Calculated properties

r2SCAN run on Ti₅Si₃C (P6₃/mcm), face: (1 0 0), rich: Ti finished: surface formation energy of the most stable termination of the (100) facet at the upper limit of the titanium chemical potential = 2.07 J/m^2, work function of the energetically preferred (100) termination in the titanium-rich limit = 4.57 eV